Zn₄Cr₃Mo(P₂O₇)₄ in P1, triclinic / r2SCAN+U / incompressibility 114 GPa
LiMn₂N₃ in Cmc2₁, orthorhombic / r²SCAN / incompressibility 105 GPa